Simulation summary

ScMnGe (10$\bar{1}$0) surface [P$\bar{6}$2m], 22.6 Å thick film; PBEsol; mean NN distance: 2.557 Å; slab thickness between the outermost nuclei: 21.41 Å; closest atom–atom distance: 2.437 Å
FePt$_4$ (100) surface [I4/m], 9.2 Å thick film; r2SCAN; computed band gap: 0.00 eV
Sc$_2$HfNiCu$_2$Al$_3$ (010) surface [Amm2], 17.9 Å thick film; r2SCAN; electronic density of states near the Fermi level (within about 0.2 eV): 0.546 states/eV per atom
Ba$_2$CaB$_2$S$_6$ [C2/m], selenium incorporated on the sulfur sublattice (site 1 of 2), on 1 of 18 sublattice sites; M11; computed widest gap in the density of states around E$_F$: 7.595 eV; computed gap between the highest occupied and lowest unoccupied levels: 7.595 eV
MgLaPdSi$_2$ [I$\bar{4}$m2], neutral magnesium-on-palladium antisite defect, 25-atom supercell; PBEsol; electronic density of states near the Fermi level (within about 0.4 eV): 0.298 states/eV per atom
Sr$_2$HfPt$_4$Ge$_3$ [C222], iridium incorporated on the platinum sublattice (site 1 of 3), on 1 of 12 sublattice sites; r2SCAN; substitution energy E$_{sub}$: 0.29 eV
SrZrTeO$_6$ [P312], neutral interstitial zirconium, 27-atom supercell; DD-r2SCANH; computed widest gap in the density of states around E$_F$: 4.602 eV; computed gap between the highest occupied and lowest unoccupied levels: 4.602 eV
CaNiGa$_2$ (110) surface [Cmcm], 3.7 Å thick film; SG4 (remark: doubtful); electronic density of states near the Fermi level (within about 0.2 eV): 0.586 states/eV per atom
Sc3Rh2PdGa3 [P-62m]; PET-OMat-S (machine-learned potential) (remark: without LO-TO splitting); ω$_{max}$(Γ): 231 cm⁻¹
ZrAgCu [P-6m2], Sc substituting for Zr, 1 in 12; r2SCAN; lattice parameter along the a axis: 4.531 Å; unit-cell parameter c: 2.849 Å; average bond length at the dopant site (14 nearest neighbors): 2.963 Å; relative change in mean atomic volume: 0.229 %
NbMoCoAl$_9$ [P312], neutral niobium-on-aluminum antisite defect (site 1 of 4), 36-atom supercell; MS0; electronic density of states near the Fermi level (within about 0.4 eV): 0.490 states/eV per atom; degree of spin polarisation around E$_F$: 9.33 %; maximum site-projected spin moment: 1.364 Bohr magnetons
TiPt$_2$Al$_4$ [R$\bar{3}$m]; PBEsol; net magnetic moment μ: 0.09 μB per atom
NiBi$_2$O$_6$ [Pnnm], neutral missing oxygen atom (site 2 of 2), 36-atom supercell; r2SCAN; electronic density of states near the Fermi level (within about 0.4 eV): 0.183 states/eV per atom; degree of spin polarisation around E$_F$: -1.75 %; M$_{tot}$ per cell: 0.639 Bohr magnetons; maximum site-projected spin moment: 0.746 Bohr magnetons
Fe$_3$Co$_3$Ni [P1], copper incorporated on the cobalt sublattice (next to 4 Co, 6 Fe and 4 Ni), on 1 of 12 sublattice sites; PBEsol; electronic density of states near the Fermi level (within about 0.4 eV): 0.972 states/eV per atom; degree of spin polarisation around E$_F$: -53.35 %; M$_{tot}$ per cell: 52.15 Bohr magnetons; maximum site-projected spin moment: 2.622 Bohr magnetons
CaV$_2$O$_5$ [P2$_1$/m], lithium incorporated on the calcium sublattice, on 1 of 4 sublattice sites; PBEsol+DMFT; largest long-lived d-shell local moment in the paramagnetic state: 0.990 Bohr magnetons; maximum short-time (τ = 0) d-shell moment: 1.584 Bohr magnetons
Ba$_2$Ti$_3$Se$_8$ (110) surface [C2/m], 6.6 Å thick film; HSE06; computed band gap: 1.44 eV
ScFe$_4$P$_2$ [P4$_2$/mnm]; OFR2; electronic density of states near the Fermi level (within about 0.4 eV): 0.875 states/eV per atom; degree of spin polarisation around E$_F$: -3.65 %; maximum site-projected spin moment: 0.874 Bohr magnetons
Fe$_4$Pt$_3$Pd$_2$ (001) surface [C2/m], 7.7 Å thick film; HSE12s; net magnetic moment μ: 1.73 μB per atom
stannite Cu2ZnGeS4 [I-42m], Re substituting for Zn, 1 in 5; r2SCAN; lattice parameter along the a axis: 5.294 Å; unit-cell parameter c: 10.63 Å; average bond length at the dopant site (4 nearest neighbors): 2.265 Å; relative change in mean atomic volume: 0.552 %
RbNbCl$_6$ (11$\bar{2}$0) surface [R$\bar{3}$], 9.4 Å thick film; PBEsol; ionization potential (IP): 7.45 eV
ScAg3As2O8 [C2/m]; MN15; computed widest gap in the density of states around E$_F$: 4.593 eV; computed gap between the highest occupied and lowest unoccupied levels: 4.593 eV
Pb$_5$SSe$_2$Te$_2$ [C2/m], neutral missing selenium atom, 30-atom supercell; HISS+SOC; computed widest gap in the density of states around E$_F$: 0.495 eV; computed gap between the highest occupied and lowest unoccupied levels: 0.495 eV
yttrium oxide (Y$_2$O$_3$), (001)-oriented slab, thickness ~13 Å, Sc replacing the outermost Y atoms; PBEsol; E$_{vac}$ − E$_{CBM}$: 2.18 eV
D022 WNi$_3$ (100) surface, 5.3 Å thick film; optB86b-vdW; E$_{vac}$ − E$_F$: 4.99 eV
V$_3$CrSnTe$_8$ [R3m], neutral missing tellurium atom (next to 1 Cr, 1 Sn and 2 V), 26-site supercell, all Δμ = 0 relative to the elemental phases; PBEsol; formation enthalpy: 1.42 eV
Hf2WTiO8 [Imm2], (010) surface, 10.1 Å film; LDA; electronic density of states near the Fermi level (within about 0.2 eV): 0.462 states/eV per atom; degree of spin polarisation around E$_F$: 1.13 %; maximum site-projected spin moment: 0.124 Bohr magnetons
NbSiSb (101) surface [P4/nmm], 9.9 Å thick film; r2SCAN+SOC; computed band gap: 0.00 eV
Li$_2$TlAsS$_4$ [I$\bar{4}$2m], mercury incorporated on the lithium sublattice, on 1 of 8 sublattice sites; TASK; computed widest gap in the density of states around E$_F$: 1.511 eV; computed gap between the highest occupied and lowest unoccupied levels: 0.000 eV
α-germanium nitride, rhenium incorporated on the germanium sublattice (site 2 of 2), on 1 of 12 sublattice sites; HSE06 (remark: doubtful: two programs disagree under PBEsol); average bond length at the dopant site (4 nearest neighbors): 1.929 Å
AgCuSn [F$\bar{4}$3m]; r2SCAN; volume per atom: 19.1 Å^3/atom
Ni3In [P63/mmc], Co substituting for Ni, 1 in 18; SOGGA; electronic density of states near the Fermi level (within about 0.4 eV): 1.159 states/eV per atom; degree of spin polarisation around E$_F$: -26.19 %; M$_{tot}$ per cell: 4.241 Bohr magnetons; maximum site-projected spin moment: 1.397 Bohr magnetons
In$_3$AlN$_3$As [P3m1], neutral arsenic-on-indium antisite defect (site 2 of 3), 32-site supercell, all Δμ = 0 relative to the elemental phases; PBEsol; formation enthalpy: 2.21 eV